Q: What does DFT-PBEsol give for Al1 Co2 S4 [Fd-3m]?
A: The bulk elastic modulus is 125 GPa.

Experiment gives Na1 Sb1 Se2 (β, NaCl type, high-temperature modification, Fm-3m) a density of 4.68 g/cm³ (directly measured, not X-ray density).
Task: estimate the r2SCAN+rVV10 result for Na1 Sb1 Se2 [C2/c].
Answer: density 4.76 g/cm^3, energy relative to competing phases -55 meV atom⁻¹ and cohesive energy Ec 3.08 eV per atom